First-principles data

According to PET-OMAD-S (machine-learned potential), ordered In₀.₂₅Ga₀.₇₅Sb in Pmm2 (under +5.4% shear between [001] and [100]) has a strain-induced change in total energy of 8.641 meV atom⁻¹ and a shear stress σs of 1.689 GPa. At the PBE+D3(BJ) level, MoN in P6₃/mmc shows an E_f of -0.50 eV per atom. In experiments on MoN (phase not stated), the formation enthalpy is -0.369 eV/atom. At the GFN1-xTB (tight binding) level, PbSi7C8 in P3m1 shows a θD from elastic constants of 763.0 K. At the SevenNet-l3i5 (machine-learned potential) level, Ca₂In₂O₅ in C2/c shows a θD from elastic constants of 406.3 K. According to PBEsol+D3(BJ), Na2CO3 in C2/m (-1.5% biaxial strain in the (001) plane) has a CBM effective mass of 0.62 mₑ. According to GGA-PBE, ordered W₀.₅Mo₀.₅N in Pnnm (remark: doubtful: it includes the strain energy of another functional's geometry) has a relative energy E_rel (reference: Cm ordering) of 9.432 meV atom⁻¹. According to PBE+D2, t-Se has a total-energy difference E − E_C2/m of -123.5 meV atom⁻¹. At the GGA-PBEsol level, TaWN₂ in Pmm2 (ordering with Pmm2 symmetry, 50% of pairs unlike) shows a N(E) within ~0.4 eV of EF of 0.387 states/eV per atom and an E − E(Pmm2 order, 33% unlike pairs) of -7.679 meV atom⁻¹.